* TiRuGa in I4mm: r²SCAN magnetic moment 0.0 μB per atom
* Hf₂V₃Pt in R3̄m: r²SCAN absorption of a small sphere in water (400 to 700 nm) 13 μm²/μm³, absorption of a small sphere in water (700 to 1350 nm) 3.3 μm²/μm³